Calculations on GeP3 in R-3m with r²SCAN yield a density of states at the Fermi energy of 0.20 per eV per atom. With r²SCAN, we obtain for La4AgN2 in Cmcm a density of states at the Fermi energy of 0.65 per eV per atom. With r²SCAN, we obtain for Sr2Ti2Sb2OF2 in I4/mmm a density of states at the Fermi energy of 0.022 per eV per atom. Calculations on LaAgGa2 in Pnma with r²SCAN yield a density of states at the Fermi energy of 0.097 per eV per atom. Calculations on Co3Cu2Ga8 in Cmmm with r²SCAN yield a density of states at the Fermi energy of 0.35 per eV per atom. With r²SCAN, we obtain for ordered SrIn0.8Ga0.2 in P4/mmm a density of states at the Fermi energy of 0.51 per eV per atom. With r²SCAN, we obtain for CaIrGe2 in Immm a density of states at the Fermi energy of 0.51 per eV per atom. Calculations on Mg4Ag5 in P63/mcm with r²SCAN yield a density of states at the Fermi energy of 0.27 per eV per atom. Calculations on Ti4GeC2Bi in P-6m2 with r²SCAN yield a density of states at the Fermi energy of 0.55 per eV per atom. Calculations on CaYRhPd in P4mm with r²SCAN yield a density of states at the Fermi energy of 0.31 per eV per atom. With r²SCAN, we obtain for ZrPdCu2 in Cmcm a density of states at the Fermi energy of 0.44 per eV per atom. Calculations on Hf3Cu4Si6 in I4/mmm with r²SCAN yield a density of states at the Fermi energy of 0.21 per eV per atom. Calculations on Ti4FeSb2 in I4/mcm with r²SCAN yield a density of states at the Fermi energy of 0.56 per eV per atom. With r²SCAN, we obtain for Sc4MnGa3 in R-3m a density of states at the Fermi energy of 0.70 per eV per atom. Calculations on Ca2ScZrSb4 in P2/m with r2SCAN+rVV10 yield a density of states at the Fermi energy of 0.27 per eV per atom. With r²SCAN, we obtain for TiNbGe2As2 in P4mm a density of states at the Fermi energy of 0.28 per eV per atom.